Simulation summary

compound  symmetry  system  method  remark  result
RbO$_{8}$  P4/mmm, #123  neutral Rb interstitial, Rb-rich limit, 36-atom supercell  PET-OMAD-S (machine-learned potential)  doubtful: it includes the strain energy of another functional's geometry  formation energy -1.44 eV
Cs2PbSn2Te4  C2/m  -  HSE06  -  theoretical band gap 1.10 eV
TiSn$_{3}$S$_{8}$  R-3m, #166  neutral Sn interstitial, vs. pure elements, 24 atoms/cell  MACE-MPA-0 (machine-learned potential)  -  formation energy -0.09 eV
Sc$_{2}$Co$_{2}$Si  Immm, #71  (100) face, 5.6 Å slab  TM  doubtful: it includes the strain energy of another functional's geometry  surface energy 2.19 J/m²
Mn$_{3}$Co  -  (0001)-oriented slab, ca. 8 Å thick  v2-sregTM  -  theoretical band gap 0.00 eV
K$_{4}$PbF$_{6}$  R-3c, #167  neutral missing K atom (8-fold site), vs. pure elements, 44 atoms/cell  PBEsol  -  formation energy 3.94 eV
RbSr$_{2}$O$_{6}$I  R-3, #148  I-site Te, 1-in-4 replacement  PBEsol  -  theoretical widest gap near the Fermi level 2.561 eV; theoretical gap between filled and empty levels 0.000 eV
rock-salt SnAs  -  (110) face, 4.0 Å slab  LDA  doubtful  work function 5.02 eV